First-principles data

Task: estimate the r2SCAN result for the Sr3Ba2Si7(20-21) surface (space group P-62m).
Answer: specific surface energy 0.67 J/m^2

Task: estimate the r2SCAN result for the BeCN2(1 0 0) surface (space group Pna2_1).
Answer: specific surface energy 1.49 J/m^2

Task: estimate the r2SCAN result for the YLaO3(4 0 1) surface (space group Cm).
Answer: specific surface energy 1.03 J/m^2

Task: estimate the r²SCAN+rVV10 result for the BiSbSe3(0001) surface (space group R3m).
Answer: specific surface energy 0.16 J/m^2

Q: What does r2SCAN give for the BaNaAs(10-11) surface (space group P6_3/mmc) (remark: may be polar)?
A: The specific surface energy is 0.64 J/m^2.

Q: What does r2SCAN give for the WIr2O6(10-11) surface (space group P321) (remark: may be polar)?
A: The specific surface energy is 1.74 J/m^2.

Task: estimate the r2SCAN result for the (10-14) surface of MgScHfTiO6 (space group R3).
Answer: specific surface energy 1.42 J/m^2

Task: estimate the r2SCAN result for the BeB2O4(13-41) surface (space group R-3).
Answer: specific surface energy 1.50 J/m^2

Q: What does r²SCAN+rVV10 give for the BaSe2S(0 2 1) surface (space group Cmm2)?
A: The specific surface energy is 0.50 J/m^2.

Q: What does PBEsol give for the AlGa4Cu3V12N4(2-1-13) surface (space group R3)?
A: The specific surface energy is 2.80 J/m^2.

Task: estimate the r2SCAN result for the LiAsF6(01-12) surface (space group R-3).
Answer: specific surface energy 0.15 J/m^2

Task: estimate the r²SCAN+rVV10 result for the Ti2MgTe4(1 0 0) surface (space group Fd-3m).
Answer: specific surface energy 0.56 J/m^2

Task: estimate the r2SCAN result for the Fe6MoTi2(1 0 1) surface (space group I4_1/amd).
Answer: specific surface energy 2.68 J/m^2

Q: What does r2SCAN give for the Co6TaTi(3 3 1) surface (space group Fm-3m)?
A: The specific surface energy is 2.77 J/m^2.

Q: What does r2SCAN give for the ZrMnYCaO6(2 2 1) surface (space group Cc)?
A: The specific surface energy is 1.23 J/m^2.

Task: estimate the r2SCAN result for the (151) surface of K10MgSc8GeS20 (space group P2/m).
Answer: specific surface energy 0.35 J/m^2

Q: What does r2SCAN give for the OsTiBiO6(1 1 0) surface (space group P2_1) (remark: may be polar)?
A: The specific surface energy is 0.91 J/m^2.

Q: What does r2SCAN give for the Sn2Ag3Ge3P6(1 1 0) surface (space group I-43m) (alternate slab termination) (remark: may be polar)?
A: The specific surface energy is 0.82 J/m^2.

Q: What does r2SCAN give for the CoNi3O4(1 0 0) surface (space group Cmmm)?
A: The specific surface energy is 1.07 J/m^2.

Q: What does r2SCAN give for the FeAsTe(1 1 0) surface (space group P2_12_12) (NM calculation)?
A: The specific surface energy is 1.05 J/m^2.

Task: estimate the r2SCAN result for the MnCe2Se4(1 0 1) surface (space group P2_1) (remark: perhaps lowered by a distortion).
Answer: specific surface energy 0.44 J/m^2

Task: estimate the r2SCAN result for the CoMnSi2(1 2 0) surface (space group P2_1).
Answer: specific surface energy 1.87 J/m^2

Q: What does r2SCAN give for the PdMn3(1 0 0) surface (space group P-4m2)?
A: The specific surface energy is 1.67 J/m^2.

Q: What does r²SCAN+U give for the FeCuYBaO5(1 0 1) surface (space group P4mm)?
A: The specific surface energy is 1.08 J/m^2.